At the r²SCAN level, AgPS2 (R-3) shows a vibrational free energy (50 K) of 38 meV/atom, a vibrational free energy (100 K) of 33 meV/atom, a vibrational free energy (200 K) of 13 meV/atom, a vibrational free energy (298 K) of -17 meV/atom, a vibrational free energy (600 K) of -151 meV/atom and a vibrational free energy (1000 K) of -386 meV/atom.